Calculated properties

At the optB88-vdW level, Al3GaAsSb3 [Pmm2, orthorhombic] shows an energy relative to the composition-weighted average of Ga4AsSb3 and Al4AsSb3 in their Pmm2 forms of 11.04 meV/atom.
According to optB88-vdW, Al2Ga2AsSb3 [Pmm2, orthorhombic] has an energy relative to the composition-weighted average of Ga4AsSb3 and Al4AsSb3 in their Pmm2 forms of 4.888 meV/atom.